| Compound | Space group | Theory | Remark | Formation energy [eV per atom] |
|---|---|---|---|---|
| RbHg2ScTe4 | I222 | DFT-HSE06 | - | -0.75 |
| Ca2ZrO2Se2 | I4/mmm | DFT-HSE06 | - | -2.62 |
| Ca2Al2Te5 | P-3m1 | MACE-MPA-0+D3(BJ) (machine-learned potential) | - | -0.90 |
| ordered CdS0.2Te0.8 | R-3m | WC | doubtful: it includes the strain energy of another functional's geometry | -0.28 |